Simulation summary

According to HSE06 ΔSCF on r²SCAN+rVV10 geometries, a surface N atom (bonded to H and 2 Si; 0.4 Å below the adsorbate-free surface's top heavy atom; one of 2 alike) beside reacted SiH2(NHtBu)2 (split into C8H19N2Si (on N and Si), H (on Si) and 2 × H (on N)) on clean β-Si$_{3}$N$_{4}$(0001) surface (coverage 0.67 per nm²) (remark: its lab check passed, but had no case like this; the surface is metastable, as it has a lower form; other products may be lower) has a core-level N 1s binding energy (from the vacuum level of the adsorbate-free surface, calibrated to one measured line) of 402.89 eV and a core-level N 1s binding-energy shift (relative to the substrate's own line) of 0.23 eV.
According to transition-state theory on RPBE with PBEsol's prefactor, an isolated Cu adatom at the A-type step (square microfacet) of Zr(0001) (remark: the same calculation in r2SCAN+rVV10 missed its lab check on barriers; the program warned about an electronic state; the slab's magnetism may be an artefact) has a rate per path of descending the step by a hop (25 °C) of 2800 s⁻¹, a rate per path of descending the step by a hop (100 °C) of 170000 s⁻¹, a rate per path of descending the step by a hop (250 °C) of 1.9e+07 s⁻¹ and a rate per path of descending the step by a hop (400 °C) of 2.5e+08 s⁻¹.
At the ωB97M-V/C-PCM//B3LYP-D4 level, the oxidation of the Si-Si bond in the silicon cluster model Si(OH)$_{3}$-SiH$_{2}$F by H$_{2}$O$_{2}$ in aqueous solution (3 further explicit waters, etchant at 1 mol/L, multistep oxidation) (remark: this method missed its lab check) shows a Gibbs energy of the reactant complex relative to the separated reactants (25 °C) of 9.3 kJ/mol, a Gibbs energy of the intermediate relative to the separated reactants (with the bond whole, 25 °C) of 45.8 kJ/mol, a Gibbs energy of the second transition state relative to the separated reactants (2 Si-O bonds form, Si-Si breaks, O-O breaks and H transfer, 25 °C) of 66.4 kJ/mol and a Gibbs energy of the product complex relative to the separated reactants (25 °C) of -573.0 kJ/mol.
At the HSE06 on r²SCAN geometries level, an H atom (neighbours Ga at 1.69 Å (which has 4 O), In at 1.91 Å (3 O); nearest O at 2.60 and 2.64 Å) at an O vacancy holding one H (charge 0; as H on metal; the missing O was bonded to 2 In and 1 Zn; nearest metals Zn at 1.9 Å, In at 1.9 Å, In at 2.9 Å, In at 2.9 Å and Ga at 3.2 Å) in amorphous In-Ga-Zn oxide (In:Ga:Zn = 4:2:3) (remark: not checked against measurements; a learned potential made the glass; this form is never the stable one in HSE06) shows an isotropic ¹H hyperfine coupling of 142 MHz, a principal ¹H hyperfine value (smallest in size) of 136 MHz, a principal ¹H hyperfine value (middle in size) of 138 MHz and a principal ¹H hyperfine value (largest in size) of 152 MHz.
At the transition-state theory on r²SCAN+rVV10 level, the reaction Hf-O + H2S → Hf-SH + H-O of one molecule with one Hf-O bond in non-crystalline HfO$_{2}$ (at one 2.08 Å bond picked for a low transition state and for a low product, with the attacked Hf bonded to 6 O, and the leaving O to 3 Hf at angles of 106° and 147° to the bond) (remark: not checked against measurements; a learned potential made the glass; other bonds change too; the search is unsure in glasses with a metal; the highest of 2 saddles; the attacked bond doesn't fully break; a higher saddle may lie on the way; no tunnelling or back reaction) shows a log10 of the rate constant in s⁻¹ (once the molecule is beside the bond, 400 °C) of 3.3, a log10 of the rate per bond in s⁻¹ (in equilibrium with the gas at 1 bar, 400 °C) of -8.7, a log10 of the rate constant in s⁻¹ (once the molecule is beside the bond, 900 °C) of 7.5 and a log10 of the rate per bond in s⁻¹ (in equilibrium with the gas at 1 bar, 900 °C) of -3.1.
According to PBEsol, Hf at the Mo(110)/TiN(111) coincidence interface with Ti-terminated TiN (one solute atom per 0.98 nm², matched at 14:13 surface cells, rotated by 0.8°, TiN strained by 0.2% and -2.7%) (remark: the same calculation in r2SCAN missed its lab check; an idealized interface, with no sites tried inside the TiN) has a Rice-Wang change in the work of separation per solute atom (negative if embrittling) (solute on the Mo fracture surface) of -0.87 eV.
At the LAK on r²SCAN geometries level, an O atom (bonded to 2 Ga and 1 Zn; 3.55 Å from the defect) at interstitial H (charge -1; as H on metal; nearest metals Zn at 1.6 Å, Zn at 1.8 Å, Zn at 2.9 Å, In at 3.3 Å and Ga at 3.5 Å) in amorphous multicomponent oxide with In, Ga and Zn cations in a mole ratio of 1:2:1 (remark: such values missed their lab check; a learned potential made the glass; usually not the lowest form at this charge; includes a lasting rearrangement of the glass) shows a quadrupole coupling C_Q of ¹⁷O of 3.72 MHz.
At the r²SCAN+rVV10 level, a N adatom on Zn(0001) (remark: this method missed its lab check on barriers) shows a hopping diffusion barrier in the easiest direction of 0.546 eV.
According to r²SCAN on r²SCAN+rVV10 geometries, a C atom (bonded to H, N and C; one of 2 alike) of intact adsorbed pyridine on bare α-Al2O3(1-102) (coverage 0.82 per nm²) (remark: less sure, as electrons probably drifted into a level that the hole pulls down) has a Bader charge of C (with the core hole, counting its charge) of -0.72 e and an adsorbate's gain of Bader electrons with the core hole (which overstates the charge transfer) of 0.15.
According to harmonic transition-state theory on optB88-vdW//rev-vdW-DF2, HCHO* → CH$_{2}$* + O* on Ru(0001) with 2.9 trimethylenemethane units per nm² preadsorbed (1.02 nm² cell, tmm: trimethylenemethane) (remark: the same calculation in rev-vdW-DF2 missed its lab check on clean surfaces' barriers; any barrier to entering the layer is left out) has a log10 of the reaction probability per collision from the gas (300 °C, if the layer doesn't block it) of -5.1.
According to r²SCAN+rVV10 with HSE06 band edges, a substitutional Sn impurity at the As site in Al$_{4}$Sb$_{3}$As (P-43m, No. 215) (an ordered alloy, in the growth that favours it most, with chemical potentials relative to the elements of 0 eV for Sn and -1.22 eV for As) (remark: the defect may not keep this charge in a larger cell; not checked against measurements) has a formation energy with Fermi level at valence band top (charge +2) of 1.81 eV and a formation energy with Fermi level at valence band top (charge +1) of 1.17 eV.
At the PBE0-D3(BJ)//ωB97X-D3(BJ) level, the product complex of the gas-phase ligand exchange AlF3 + Al(N(CH3)2)3 → Al(N(CH3)2)F2 + Al(N(CH3)2)2F (singlet) (remark: not checked against measurements) shows an enthalpy at 298 K relative to the separated reactants of -298.5 kJ/mol.
According to harmonic transition-state theory on RPBE//rev-vdW-DF2, the reaction Si$_{3}$H$_{8}$* → SiH$_{3}$SiHSiH$_{3}$* + H* on Si-terminated tetragonal MoSi$_{2}$(112) precovered with 4.0 N(CH$_{3}$)$_{2}$ per nm² (1.24 nm² cell) (remark: the reactant is unbound in this method, so this means little) has a log10 of the forward rate constant in s⁻¹ (200 °C) of -12.4, a log10 of the forward rate constant in s⁻¹ (300 °C) of -8.2 and a log10 of the forward rate constant in s⁻¹ (400 °C) of -5.3.
At the ωB97M-V//r²SCAN+rVV10 level, HCOOH adsorbed on bare bixbyite In2O3(111) (coverage 0.56 per nm², reacted: split into CHO2 (on In) and H (on O), 1 O-H bond opened) (remark: other products may be lower) shows a reactive adsorption energy from the gas (negative if exothermic) of -2.79 eV.
At the r²SCAN ΔSCF on r²SCAN+rVV10 geometries level, an F atom (in F4Mo; bonded to Mo) of the adsorbed product of the step O-H* + O-MoF5* → (O)2MoF4* + HF (earlier: MoF6 binds at O-H and loses F as HF) on amorphous InGaZnO$_{4}$ with 6.9 OH groups/nm² (coverage 0.86 per nm²) (remark: not checked against measurements; one small patch, and a learned potential made the glass; the surface is metastable, as it has a lower form; the product may have lower forms) shows a core-level F 1s binding-energy shift (relative to F bonded to Mo in gaseous MoF6) of -2.67 eV, an initial-state part of the F 1s shift (relative to F bonded to Mo in gaseous MoF6) of -1.42 eV and a final-state (screening) part of the F 1s shift (relative to F bonded to Mo in gaseous MoF6) of -1.25 eV.
According to r²SCAN+rVV10//rev-vdW-DF2, the reaction Ru(tmm)(CO)3* → Ru(tmm)(CO)2* + CO* on Al-terminated RuAl(100) precovered with 5.0 C2H5 per nm² (1.61 nm² cell, tmm: trimethylenemethane) (remark: the same calculation in rev-vdW-DF2 missed its lab check on clean surfaces' barriers; DFT didn't follow the whole path; it binds differently on the clean surface) has an energy of the transition state less that on the clean surface, both relative to the gas of 2.71 eV.
According to r²SCAN+rVV10, the reaction SiH3* → SiH2* + H* (decomposition of an adsorbed fragment; the group's H moves to a surface Ga atom that is two bonds from its site, and its Si atom bonds to a surface As atom that is three or more bonds from its site) at two bonded surface atoms (Ga-SiH3 and As-H) on otherwise adsorbate-free GaAs(110) surface (1.35 nm² cell) has a Bader charge of the reacting Ga atom at the transition state of 0.78 e, a Bader charge of the reacting As atom at the transition state of -0.69 e, a Bader charge of the reacting Si atom at the transition state of 1.61 e and a Bader charge of the reacting H atom at the transition state of -0.45 e.
According to r²SCAN+rVV10, a Bi adatom on Cu(110) (remark: this method missed its lab check on metal adatoms) has an adsorption energy from the free atom (negative if bound) of -3.782 eV.
At the HSE06 on r²SCAN geometries level, an O atom (bonded to 3 In and 1 Zn at 1.98 to 2.22 Å) in amorphous multicomponent oxide with In, Ga and Zn cations in a mole ratio of 3:1:1 (defect-free, quenched sample 8) (remark: such values missed their lab check; a learned potential made the glass; the sign means little, as η is near 1) shows a quadrupole coupling C_Q of ¹⁷O of -1.01 MHz.
According to DD-r²SCAN, the S–vacancy pair in Ge (net spin 0 μB at charge 0 and 1 μB at charge -1) (remark: the spin is unsure; depends on the cell's size; such barriers missed their lab check, and real ones can be far lower) has a Marcus capture barrier (electron capture at charge 0) of 1.23 eV and a Marcus capture barrier (hole capture at charge -1) of 0.21 eV.
According to r²SCAN molecular dynamics, the recoil ejection of AlCl2 from the surface of clean Al(111) surface after addition of 7.3 Cl/nm² (kick along the outward normal to the group AlCl2 as a whole, which has 2 Al-Cl bonds to the surface and whose Al lies 2.07 Å below the highest atom, 0.83 nm² cell at 0 K, one trajectory after a recoil of 6.847 eV, the departing fragment being the kicked atoms with any ligands that hung on them, less any that have broken away) (remark: the fragment may still share charge with the slab where its flight was stopped) has a force pulling the departing fragment back (at 14.95 fs) of 2.34 eV/Å, a force pulling the departing fragment back (at 29.46 fs) of 3.01 eV/Å, a force pulling the departing fragment back (at 48.85 fs) of 3.31 eV/Å, a force pulling the departing fragment back (at 71.98 fs) of 3.37 eV/Å and a force pulling the departing fragment back (at 113.08 fs) of 0.68 eV/Å.
According to r²SCAN on r²SCAN+rVV10 geometries, a Si atom (in Br2Si; bonded to 2 Br, and to Co and Si of the surface) of reacted SiBr4 (split into Br2Si (on Co and Si) and 2 × Br (on Co and Si)) on uncovered (111) face of CoSi$_{2}$ with a terminal silicon–cobalt–silicon trilayer (coverage 0.91 per nm²) (remark: other products may be lower) has a Bader charge of Si (ground state) of 1.29 e, a Bader charge of Si (with the core hole, counting its charge) of 0.23 e and an adsorbate's gain of Bader electrons with the core hole (which overstates the charge transfer) of 1.40.
At the r²SCAN-D4//ωB97X-D3(BJ) level, the gas-phase ligand exchange AlF3 + Si(CH3)3(N(CH3)2) → Al(N(CH3)2)F2 + SiF(CH3)3 (remark: not checked against measurements) shows a reaction enthalpy at 298 K of -21.8 kJ/mol.
According to rev-vdW-DF2, a bilayer of GaSe-type Ga2SSe (S-Ga-Ga-Se from the bottom) on GaS in AbbA AccA stacking (sites lettered from the bottom, anions in capitals, strained to a common lattice) (remark: not checked against measurements) has an electrostatic potential step (vacuum above minus below) of 249.4 mV.
At the PBE0-D3(BJ)/SMD//B3LYP-D4 level, HCl attack on a Ti(OH)F$_{2}$-OTi(OH)$_{3}$ cluster representing TiO$_{2}$ with Ti–O bond rupture in aqueous medium (3 further explicit waters, etchant at 1 mol/L, its parts already together, a path on which the metal first binds the new group) (remark: this method missed its lab check; includes the metal's uptake of water; the metal may hold too few waters; forms with a further bridge, which can be much lower, were left out) shows a Gibbs energy of the reactant complex relative to the separated reactants (25 °C) of -31.4 kJ/mol, a Gibbs energy of the intermediate relative to the separated reactants (with the bond whole and a new group other than water on the metal, 25 °C) of 2.6 kJ/mol, a Gibbs energy of the second transition state relative to the separated reactants (Ti-O breaks, 25 °C) of 18.9 kJ/mol and a Gibbs energy of the product complex relative to the separated reactants (25 °C) of -4.8 kJ/mol.
According to r²SCAN+rVV10 on rescaled rev-vdW-DF2 geometries, Mg in place of one Rh atom in the top plane of the stepped Rh(211) surface (remark: the same calculation in rev-vdW-DF2 missed its lab check on pure metals; the slab may have a lower magnetic state) has a substitution energy (Mg taken from solid Mg, Rh returned to solid Rh) of -1.84 eV and a segregation energy (from the like site 4.5 Å deep, negative if this site is favored) of -1.25 eV.
At the r²SCAN ΔSCF level, an O atom (bonded to 2 Zr at 1.96 to 2.11 Å with an angle of 120°; 1.4 Å from the defect's centre; 4.3 Å into the amorphous ZrO2 from the electrode's outer plane) at an O vacancy (4.1 Å into the amorphous ZrO2 from the electrode's outer plane) in a stack of metal-insulator-metal stack (amorphous ZrO$_{2}$, TiN(001) electrodes, O excess of 5.2 atoms/nm²) (remark: atoms' shifts narrowly missed their lab check; one small model of the interface; includes a wider rearrangement of the stack; atoms move off their sites; a lower structure may be missing; the shift's zero is unsure by a few tenths of an eV) shows a core-level O 1s binding-energy shift (relative to the mean line 3 to 5.5 Å from the metal in the amorphous ZrO2 without the defect) of 0.23 eV.
At the PBEsol ΔSCF on r²SCAN geometries level, Y on Ca's site next to a vacancy of F in CaF2 (Fm-3m) (charge 0, atom: Y with 7 F at 2.29 to 2.50 Å, part of the defect) (remark: such values missed their lab check, which had only other elements; less sure, as charge may have moved towards the hole) shows a core-level Y 3d binding-energy shift (relative to Y on Ca's site at charge +1) of -2.20 eV.
At the HSE06 + one-dimensional multiphonon theory level, Sb on Si's site next to interstitial Si in diamond cubic Si (Fd-3m) (net spin 1 μB at charge 0 and 0 μB at charge -1) (remark: it has rearranged away from the named sites; other routes probably dominate; such values missed their lab check badly, and real capture can be far faster) shows a direct multiphonon capture cross-section at 300 K (electron capture at charge 0) of 1.4e-20 cm², a direct multiphonon capture cross-section at 150 K (electron capture at charge 0) of 4.3e-22 cm², a direct multiphonon capture cross-section at 450 K (electron capture at charge 0) of 1.5e-19 cm², a direct multiphonon capture coefficient at 300 K (electron capture at charge 0) of 2.9e-13 cm³/s and an activation energy of the capture cross-section near 300 K (electron capture at charge 0) of 0.15 eV.
At the harmonic transition-state theory on rev-vdW-DF2 level, the reaction Ir(cod)* + O* → Ir(cyclo[CH2CH2CHCHCH2CHCHCH])* + OH* on Ir(100) (cod: 1,5-cyclooctadiene) (remark: this method missed its lab check on barriers) shows a log10 of the forward rate constant in s⁻¹ (200 °C, per site at unit coverages) of 3.1, a log10 of the forward rate constant in s⁻¹ (300 °C, per site at unit coverages) of 4.8, a log10 of the forward rate constant in s⁻¹ (400 °C, per site at unit coverages) of 6.0 and a log10 of the backward rate constant in s⁻¹ (300 °C, per site at unit coverages) of 4.0.
According to LAK on r²SCAN geometries, an O atom (bonded to 3 Ga; 2.76 Å from the defect) at an O vacancy (charge 0; the missing O was bonded to 2 Ga and 1 Zn; nearest metals Zn at 1.6 Å, Ga at 1.7 Å, Ga at 2.4 Å, Ga at 3.1 Å and Ga at 3.2 Å) in amorphous GaZnO_x (Ga/Zn = 2/1) (remark: such values missed their lab check; a learned potential made the glass) has a quadrupole coupling C_Q of ¹⁷O of 6.14 MHz.
At the LDA on r²SCAN+rVV10 geometries level, an MFM capacitor at V = 0 (film: Pca21 Hf$_{0.5}$Zr$_{0.5}$O$_{2}$ (001), both electrodes: TaN (111) with Ta termination) (8 cation planes thick, ordered alloy, rock-salt TaN strained to fit the film, abrupt single-domain model, polarization counted from cubic fluorite, with 1/2 O removed for each outermost cation at its top interface, polarized toward the top interface) (remark: not checked against measurements; an electrode reconstructed; an electrode reconstructed in the reference capacitor; includes any change in the interface's reconstruction) shows an energy change from the stoichiometric interface (relative to O2 at 0 K, uncorrected) of 5.45 eV per O removed.